* reaction Ru(C6H6)(chd)* → Ru(chd)* + C6H6* on Ru(10-15), chd: 1,3-cyclohexadiene: harmonic transition-state theory on rev-vdW-DF2 (remark: this method missed its lab check on barriers; no saddle, as the path falls straight to the products) log10 of the forward rate constant in s⁻¹ at 200 °C 12.2, log10 of the forward rate constant in s⁻¹ at 300 °C 12.4, log10 of the forward rate constant in s⁻¹ at 400 °C 12.5, log10(k_rev/s⁻¹) at 300 °C, per site at unit coverages -4.8, reactive sticking coefficient at 300 °C (log10) 0.0
* reaction Mo(C6H6)* + O* → Mo(cyclo[CCHCHCHCHCH])* + OH* on Mo(110): harmonic transition-state theory on RPBE//rev-vdW-DF2 log₁₀(k_1/s⁻¹), forward step, per site with θ = 1 for each adsorbed reactant, T = 200 °C -3.3, log₁₀(k_1/s⁻¹), forward step, per site with θ = 1 for each adsorbed reactant, T = 300 °C -0.5, log₁₀(k_1/s⁻¹), forward step, per site with θ = 1 for each adsorbed reactant, T = 400 °C 1.5, log10(k_rev/s⁻¹) at 300 °C, per site at unit coverages 5.9